DFT results

Compound  Space group  System  Theory  Calculated width of the largest electronic gap close to EF [eV]  Calculated occupied-unoccupied gap [eV]
Ge2BiSbSe5  Cm  neutral vacancy on the Sb sublattice, cell size N_atoms = 36  HSE06  0.433  0.000